First-principles data

compound & space group & case & method & formation energy [eV] \\
\hline
SiGe3N4O2 & P1 & neutral O vacancy (next to 2 Ge), 30-atom cell, from the pure elements & r2SCAN & 3.48 \\